Computed values

net ALD reaction MoF$_5$(g) + 5/3 NH$_3$(g) → Mo(s) + 5 HF(g) + 5/6 N$_2$(g) by CCSD(T) with measured sublimation enthalpies → Δ$_r$H(298 K) -0.29 eV
reaction Al(CH3CH(CH2)CH3)3(g) + RhH(PF3)4(g) → RhAl(s) + 3 CH3C(CH2)CH3(g) + 4 PF3(g) + 2 H2(g) by ωB97M-V with measured sublimation enthalpies and rev-vdW-DF2's formation energy of the solid (remark: this method missed its lab check) → Δ$_r$H(298 K) 1.44 eV
reaction of IrH(PF$_3$)$_4$(g) with 1/6 CH$_3$CH(CH$_3$)OH(g) to give Ir(s), 4 PF$_3$(g), 1/2 CH$_4$(g) and 1/6 H$_2$O(g) by ωB97M(2) with measured sublimation enthalpies (remark: the same calculation in ωB97M-V missed its lab check) → Δ$_r$H(298 K) 2.74 eV
reaction 2 MoOCl4(g) + 7 SiH2Cl2(g) → MoSi2(s) + MoO2Cl2(g) + 5 SiCl4(g) + 7 H2(g) by CCSD(T) with measured sublimation enthalpies and rev-vdW-DF2's formation energy of the solid → Δ$_r$H(298 K) -7.78 eV
the reaction Nb(CH3O)5(g) + 2 SiCl4(g) → NbSi2(s) + 5 CO(g) + 7/2 H2(g) + 8 HCl(g) by ωB97M-V with measured sublimation enthalpies and rev-vdW-DF2's formation energy of the solid (remark: this method missed its lab check) → Δ$_r$H(298 K) 12.11 eV
the reaction Pt(CH2CHCH2)2(g) + 1/2 Si2H6(g) → PtSi(s) + 2 CH3CHCH2(g) + 1/2 H2(g) by ωB97M-V with measured sublimation enthalpies and rev-vdW-DF2's formation energy of the solid (remark: this method missed its lab check) → Δ$_r$H(298 K) -3.87 eV
reaction Ru(EtCp)2(g) + 4 chd(g) → Ru(s) + 19/3 C6H6(g) + 6 H2(g), chd: 1,3-cyclohexadiene by ωB97M-V with measured sublimation enthalpies (remark: this method missed its lab check) → Δ$_r$H(298 K) -0.26 eV
reaction IrH(PF3)4(g) + 5 Al(CH3)3(g) + 13 H2(g) → IrAl(s) + 4 AlF3(g) + 15 CH4(g) + 4 PH3(g) by CCSD(T) with measured sublimation enthalpies and rev-vdW-DF2's formation energy of the solid → Δ$_r$H(298 K) -18.45 eV
TiI4(g) + 4 SiH2Cl2(g) → TiSi2(s) + 2 SiCl2(g) + 4 HCl(g) + 4 HI(g) by CCSD(T) with measured sublimation enthalpies and rev-vdW-DF2's formation energy of the solid → Δ$_r$H(298 K) 8.00 eV
reaction Rh(acac)(cod)(g) + 53/2 O3(g) → Rh(s) + 13 CO2(g) + 7 H2(g) + 53/2 O2(g) + 5/2 H2O(g), acac: acetylacetonate, cod: 1,5-cyclooctadiene by ωB97M-V with measured sublimation enthalpies (remark: this method missed its lab check) → Δ$_r$H(298 K) -105.43 eV
the reaction Ni(CO)4(g) + 4 SiH3Cl(g) → NiSi2(s) + 2 SiCl2(g) + 4 CO(g) + 6 H2(g) by ωB97M(2) with measured sublimation enthalpies and rev-vdW-DF2's formation energy of the solid (remark: the same calculation in ωB97M-V missed its lab check) → Δ$_r$H(298 K) 5.50 eV
reaction Ru(Me-amd)2(CO)2(g) + 6 Al(CH3CH(CH2)CH3)3(g) → RuAl6(s) + 6 CH3CH(CH3)CH3(g) + 25/2 CH3C(CH2)CH3(g) + 2 CH3CHNCH3(g) + 2 CO(g) + 2 NH3(g), Me-amd: N,N'-dimethylacetamidinate by ωB97M-V with measured sublimation enthalpies and rev-vdW-DF2's formation energy of the solid (remark: this method missed its lab check) → Δ$_r$H(298 K) 2.29 eV
reaction RuCp2(g) + 1/2 [Al(N(CH3)2)3]2(g) → RuAl(s) + 2 CpH(g) + 3 CH3NCH2(g) + 1/2 H2(g) by ωB97M-V with measured sublimation enthalpies and rev-vdW-DF2's formation energy of the solid (remark: this method missed its lab check) → Δ$_r$H(298 K) 4.18 eV
the reaction Co(acac)2(g) + 3 AlH(CH3)2(g) → CoAl(s) + 2 AlH2(CH3)(g) + 2 CH2CCHCCH(g) + 4 CO(g) + 17/2 H2(g), acac: acetylacetonate by ωB97M-V with measured sublimation enthalpies and rev-vdW-DF2's formation energy of the solid (remark: this method missed its lab check) → Δ$_r$H(298 K) 12.98 eV
reaction 2 Ir(acac)(CO)2(g) + 11 AlH3(N(CH3)3)(g) → Ir2Al9(s) + 2 AlH2(acac)(g) + 11 N(CH3)3(g) + 4 CO(g) + 29/2 H2(g), acac: acetylacetonate by ωB97M-V with measured sublimation enthalpies and rev-vdW-DF2's formation energy of the solid (remark: this method missed its lab check) → Δ$_r$H(298 K) -5.55 eV
net ALD reaction WF$_6$(g) + 3/2 SiH$_2$I$_2$(g) → W(s) + 3 HI(g) + 3/2 SiF$_4$(g) by ωB97M-V with measured sublimation enthalpies (remark: this method missed its lab check) → Δ$_r$H(298 K) -4.38 eV